{"compound": "orthorhombic Cl17PW6", "space_group": "Imm2, orthorhombic", "system": "neutral Cl vacancy (V_{Cl}) (site 6 of 8), calculated in a cell of 24 atoms", "method": "r2SCAN+rVV10", "net spin moment of the cell [μB]": 1, "largest spin moment on one atom [μB]": 0.666}
{"compound": "Ti4RhPd", "space_group": "P4/mmm", "system": "neutral Ti vacancy (next to 1 Pd, 4 Rh and 9 Ti), 54-atom cell, from the pure elements", "method": "mBEEF", "remark": "doubtful: it includes the strain energy of another functional's geometry", "formation energy [eV]": 3.48}
{"compound": "Cr2WMoN4", "space_group": "P-6m2", "system": "(11-20) surface, 7.0 Å film", "method": "GGA-PBEsol", "remark": "doubtful", "theoretical band gap [eV]": 0.00}
{"compound": "monoclinic As4Fe", "space_group": "C2/m, monoclinic", "method": "GGA-PBEsol", "density of states within about 0.2 eV of the Fermi level [states/eV per atom]": 0.086, "shear modulus (Hill average) [GPa]": 76.45, "Young's modulus (Hill average) [GPa]": 187.6, "Poisson's ratio (Hill average)": 0.227, "longitudinal speed of sound in a polycrystal [km/s]": 5.706, "transverse speed of sound in a polycrystal [km/s]": 3.392}
{"compound": "tetragonal Al4Mo11Nb", "space_group": "I-42m, tetragonal", "system": "neutral Nb antisite on the Al site (Nb_{Al}), calculated in a cell of 32 atoms", "method": "HSE", "density of states within about 0.4 eV of the Fermi level [states/eV per atom]": 0.365}
{"compound": "monoclinic ordered Cd0.75Zn0.25S0.75Te0.25", "space_group": "Cm, monoclinic", "system": "(010) facet, thickness t = 6.2 Å", "method": "HSE", "surface energy [J/m2]": 0.27}
{"compound": "LaSc2Ni", "space_group": "P4/mmm", "system": "(110) surface, 4.6 Å film", "method": "r²SCAN", "work function [eV]": 3.06}
{"compound": "hexagonal PdPt3", "space_group": "P6_3/mmc, hexagonal", "method": "MACE-MPA-0 (machine-learned potential)", "formation energy [eV/atom]": 0.03}
{"compound": "2H-NbS2", "method": "TASK", "density of states within about 0.4 eV of the Fermi level [states/eV per atom]": 0.671}
{"compound": "rhombohedral AlGa2Pd4Sc", "space_group": "R-3m, rhombohedral", "system": "(10-10) facet, thickness t = 6.3 Å", "method": "SOGGA", "remark": "doubtful: it includes the strain energy of another functional's geometry", "surface energy [J/m2]": 1.66}
{"compound": "ordered W0.8Mo0.2S1.2Te0.8", "system": "P substitutional on S (P_{S}) (site 2 of 6) in a sheet, 1/18 substitution", "method": "r²SCAN", "substitution energy [eV]": 1.89}
{"compound": "Cr4InAlC2", "space_group": "P-6m2", "system": "neutral C-on-Al antisite, 32-atom cell, from the pure elements", "method": "r²SCAN", "remark": "doubtful: the cells may be in different spin or electronic states, so their differences needn't come from the stated change", "formation energy [eV]": 2.38}
{"compound": "orthorhombic Cu3Ni4Ti", "space_group": "Fmmm, orthorhombic", "system": "vanadium substitutional on Ti, 1/4 substitution", "method": "HSE", "substitution energy [eV]": 1.01}
{"compound": "monoclinic Al9NbTi2", "space_group": "C2/m, monoclinic", "system": "Sn substitutional on Al (Sn_{Al}) (site 2 of 5), 1/27 substitution", "method": "r²SCAN", "density of states within about 0.4 eV of the Fermi level [states/eV per atom]": 0.314}
{"compound": "cubic antiperovskite Cu3NPd", "system": "C substitutional on N (C_{N}), 1/8 substitution", "method": "r²SCAN", "lattice constant a [Å]": 3.844, "mean distance from the doped site to its 6 nearest neighbours [Å]": 1.911, "change in volume per atom [%]": 0.000}
{"compound": "cubic Al2RhRu", "space_group": "Fm-3m, cubic", "system": "(110) facet, thickness t = 8.4 Å", "method": "LDA", "theoretical band gap [eV]": 0.00}